DFT results

Task: estimate the PBEsol+DMFT result for Ni6Rh3Co3Zr4 [Fmmm].
Answer: long-time d-shell moment in the paramagnet (maximum over sites) 0.719 Bohr magnetons, instantaneous d-shell moment (maximum over sites) 1.539 Bohr magnetons and mass enhancement factor 1.686

Q: What does PBEsol+DMFT give for CuNi6Al [P4/mmm]?
A: The long-time d-shell moment in the paramagnet (maximum over sites) is 0.235 Bohr magnetons, the instantaneous d-shell moment (maximum over sites) is 1.017 Bohr magnetons and the mass enhancement factor is 1.873.

Task: estimate the PBEsol+DMFT result for palladium replacing silver (Pd_Ag) (next to 9 Ag and 3 Cu) in Cu3Ag4Co [P3m1] (25% Pd-doped) (remark: doubtful: the result may have an error that comes from the set-up or the analysis).
Answer: long-time d-shell moment in the paramagnet (maximum over sites) 1.697 Bohr magnetons and instantaneous d-shell moment (maximum over sites) 1.898 Bohr magnetons

Q: What does PBEsol+DMFT give for PtRuMoTa [Pmmm]?
A: The long-time d-shell moment in the paramagnet (maximum over sites) is 0.126 Bohr magnetons, the instantaneous d-shell moment (maximum over sites) is 1.764 Bohr magnetons and the mass enhancement factor is 1.104.

Q: What does PBEsol+DMFT give for a neutral O vacancy (4-fold site) in BaTi4O6 [P4/mmm] (33-atom cell)?
A: The long-time d-shell moment in the paramagnet (maximum over sites) is 0.316 Bohr magnetons and the instantaneous d-shell moment (maximum over sites) is 1.519 Bohr magnetons.

Q: What does PBEsol+DMFT give for Rh3Fe2Cr [Cmmm]?
A: The long-time d-shell moment in the paramagnet (maximum over sites) is 2.269 Bohr magnetons and the instantaneous d-shell moment (maximum over sites) is 2.646 Bohr magnetons.

Q: What does PBEsol+DMFT give for chromium replacing niobium (Cr_Nb) in Mn4NbZr [F-43m] (substitution level 1/4)?
A: The long-time d-shell moment in the paramagnet (maximum over sites) is 2.444 Bohr magnetons and the instantaneous d-shell moment (maximum over sites) is 3.058 Bohr magnetons.

Task: estimate the PBEsol+DMFT result for Au7Mn [I4/mmm].
Answer: long-time d-shell moment in the paramagnet (maximum over sites) 3.901 Bohr magnetons and instantaneous d-shell moment (maximum over sites) 3.970 Bohr magnetons

Task: estimate the PBEsol+DMFT result for a neutral Cr vacancy in TaMo2CrN2 [P4mm] (24-atom cell).
Answer: long-time d-shell moment in the paramagnet (maximum over sites) 2.567 Bohr magnetons and instantaneous d-shell moment (maximum over sites) 2.996 Bohr magnetons

Q: What does PBEsol+DMFT give for Mn substituting for Ti (site 2 of 2) in Ti2Ir2Co2ZnGa [P-4m2] (1 in 8)?
A: The long-time d-shell moment in the paramagnet (maximum over sites) is 3.410 Bohr magnetons and the instantaneous d-shell moment (maximum over sites) is 3.597 Bohr magnetons.

Task: estimate the PBEsol+DMFT result for the (001) surface of NiGe [P4/nmm] (19.2 Å film).
Answer: long-time d-shell moment in the paramagnet (maximum over sites) 0.051 Bohr magnetons, instantaneous d-shell moment (maximum over sites) 0.989 Bohr magnetons and mass enhancement factor 1.150

Q: What does PBEsol+DMFT give for a (11-20)-oriented CuPt2Co4 surface [R-3m] (5.2 Å thin film)?
A: The long-time d-shell moment in the paramagnet (maximum over sites) is 1.566 Bohr magnetons, the instantaneous d-shell moment (maximum over sites) is 1.863 Bohr magnetons and the mass enhancement factor is 3.621.

Task: estimate the PBEsol+DMFT result for antimony replacing silicon (Sb_Si) in MnGdSi [P4/nmm] (substitution level 1/8).
Answer: long-time d-shell moment in the paramagnet (maximum over sites) 2.215 Bohr magnetons and instantaneous d-shell moment (maximum over sites) 2.777 Bohr magnetons

Task: estimate the PBEsol+DMFT result for chromium replacing copper (Cr_Cu) (site 1 of 2) in monoclinic Cu2SiS3 (8.33% Cr-doped).
Answer: long-time d-shell moment in the paramagnet (maximum over sites) 4.668 Bohr magnetons and instantaneous d-shell moment (maximum over sites) 4.705 Bohr magnetons

Q: What does PBEsol+DMFT give for BaSrRu2O6 [I-42m]?
A: The long-time d-shell moment in the paramagnet (maximum over sites) is 1.129 Bohr magnetons, the instantaneous d-shell moment (maximum over sites) is 1.815 Bohr magnetons and the mass enhancement factor is 2.377.

Task: estimate the PBEsol+DMFT result for a neutral vacant cobalt site (Va_Co) (next to 11 Co and 1 Pd) in PdCo8 [I4/mmm] (simulation box of 27 atoms).
Answer: long-time d-shell moment in the paramagnet (maximum over sites) 1.199 Bohr magnetons and instantaneous d-shell moment (maximum over sites) 1.748 Bohr magnetons